rev-vdW-DF2 run on orthorhombic Mo3TiSe6Te2 (Imm2, No. 44), +2.25% biaxial strain in the (010) plane finished: electronic density of states near the Fermi level (within about 0.4 eV) = 0.433 states/eV per atom, energy difference ΔE with respect to the unstrained lattice = 10.44 meV/atom, average in-plane normal stress (+ tensile, − compressive) = 3.497 GPa